Calculated properties

Task: estimate the optB86b-vdW result for CdSn3Se4 in R-3m.
Answer: calculated E_LUMO − E_HOMO 0.077 eV

Task: estimate the HSE06 result for a neutral native Ca interstitial (Ca_i) in VInCaF6 in P312 (supercell of 27 atoms).
Answer: calculated E_LUMO − E_HOMO 0.525 eV, net spin magnetic moment per cell 8 μ_B and maximum spin magnetic moment on a single atom 2.373 μ_B

Q: What does PBEsol give for a Ta-on-Zr substitution (TaZr) (site 4 of 4) in ZrSiC2 in P3m1 (8.33% Ta substitution)?
A: The calculated E_LUMO − E_HOMO is 0.000 eV.

Task: estimate the r2SCAN-L result for a Mn-on-W substitution (MnW) in monoclinic magnesium tungstate (sublattice concentration 1/4).
Answer: calculated E_LUMO − E_HOMO 0.295 eV

Q: What does DD-RSH-CAM give for a Ge-on-B substitution (GeB) (site 2 of 2) in beta-copper tetraborate (sublattice concentration 1/16)?
A: The calculated E_LUMO − E_HOMO is 4.512 eV, the net spin magnetic moment per cell is 3 μ_B and the maximum spin magnetic moment on a single atom is 0.902 μ_B.

Task: estimate the HSE06 result for the neutral Ga vacancy (VGa) (4-fold site) in Ga3Cs2 in Fmmm (supercell of 30 atoms).
Answer: calculated E_LUMO − E_HOMO 0.000 eV

Q: What does r2SCAN give for an Ag-on-Pd substitution (AgPd) in pyrite-type palladium pernitride (sublattice concentration 1/8)?
A: The calculated E_LUMO − E_HOMO is 0.000 eV.

Q: What does PBEsol give for In5NP2As2 in Cm?
A: The calculated E_LUMO − E_HOMO is 0.000 eV.

Q: What does GAM give for a Rh-on-Ga substitution (RhGa) in zinc-blende gallium nitride (sublattice concentration 1/16)?
A: The calculated E_LUMO − E_HOMO is 0.000 eV.

Q: What does HSEsol give for a Ni-on-Si substitution (NiSi) in ilmenite-type zinc metasilicate in R-3 (sublattice concentration 1/14)?
A: The calculated E_LUMO − E_HOMO is 3.412 eV.

Task: estimate the SCAN result for a Cd-on-Li substitution (CdLi) (site 1 of 2) in TaLi2O3 in Fddd (12.5% Cd substitution) (remark: doubtful: a missing or small moment may come from starting with too little spin, or none).
Answer: calculated E_LUMO − E_HOMO 0.000 eV

Task: estimate the DD-PBE0 result for an Au-on-Sc substitution (AuSc) (site 1 of 2) in ScY3O6 in R-3 (sublattice concentration 1/4).
Answer: calculated E_LUMO − E_HOMO 3.265 eV, net spin magnetic moment per cell 2 μ_B and maximum spin magnetic moment on a single atom 0.947 μ_B